transition-state theory on rev-vdW-DF2//r2SCAN+rVV10 (no better than guessing on published processes) predicts that the initial uptake of TiCl4 after the inhibitor bis(dimethylamino)dimethylsilane (100 Pa; a layer with a one-molecule gap in each cell wherever it stays) on uncovered TiN(100) compared with amorphous SiO$_2$ having an OH density of 4.1 nm⁻² (precursor at 10 Pa) (remark: this method missed its lab check on sticking probabilities; first steps on ideal surfaces, not a film's selectivity; one patch of a glass that a learned potential made; the slab has a lower form; this approach missed its lab check on selectivity; uptake on SiO2 may be too high; uptake on TiN(100) may be too high) has a log10 of the uptake rate ratio, TiN(100) versus SiO$_2$, 150 °C of 6.0 and a log10 of the uptake rate ratio, TiN(100) versus SiO$_2$, 250 °C of 5.6.